DFT results

According to LAK on r2SCAN geometries, an O atom (neighbours Ga at 1.94 Å (which has 4 O), Ga at 1.98 Å (4 O), Zn at 2.03 Å (4 O), In at 2.32 Å (4 O); 3.52 Å from the defect) at an O vacancy holding one H (charge 0; as H on metal; the missing O was bonded to 1 In and 2 Ga; nearest metals Ga at 1.7 Å, In at 2.3 Å, Ga at 2.5 Å, Ga at 3.5 Å and Zn at 3.6 Å) in low-density amorphous InGaZnO4 (5.53 g/cm³) (remark: not checked against measurements; a learned potential made the glass; it may ionize in a larger cell; this form is never the stable one in HSE06) has an A_iso(¹⁷O) of -106 MHz, a ¹⁷O hyperfine principal value (smallest in magnitude) of -95.0 MHz, an intermediate-magnitude principal value of the ¹⁷O hyperfine tensor of -95.0 MHz and a ¹⁷O HFC tensor principal value of greatest magnitude of -128 MHz.